Simulation summary

According to a mean-field microkinetic model on optB88-vdW//rev-vdW-DF2 (worse than guessing on published processes), thermal ALD of Rh on Rh(100) from [RhCl(PF3)2]2, then CH3OH (doses: 10 Pa for 2 s then 100 Pa for 10 s, with 5 s purges) (remark: this model missed its lab check; self-limited growth) has a net Rh deposition per ALD cycle at 100 °C of 0.18 atoms/nm² and a net Rh deposition per ALD cycle at 200 °C of 6.6 atoms/nm².